Computed values

| Crystal | Method | Length of the Hf–H bond in the adsorbed state [Å] | Length of the C–H bond in the adsorbed state [Å] | Length of the Hf–Cl bond in the adsorbed state [Å] |
|---|---|---|---|---|
| HfCp2Cl adsorbed on Hf/N-terminated HfN(100) | rev-vdW-DF2 | 2.09 | 1.17 | 2.54 |